First-principles data

Pt<sub>4</sub>Se<sub>3</sub>SO<sub>16</sub> (Imm2) was studied in r2SCAN+D3(BJ), where its E<sub>f</sub> equals -0.61 eV per atom.
ScBiO<sub>3</sub> (001) (P2<sub>1</sub>/c) (slab thickness = 11.3 Å) was studied in DFT-r2SCAN, where its CBM depth below vacuum equals 2.29 eV.
ScZrGa<sub>4</sub> (010) (Imm2) (slab thickness = 9.8 Å) was studied in rev-vdW-DF2, where its DOS within ~0.2 eV of E<sub>F</sub> equals 0.480 states/eV per atom.
Within DFT-HSE06, PtAgCu<sub>5</sub>Al (11-20) (R3m) (slab thickness = 6.2 Å) is found to have a WF of 4.58 eV.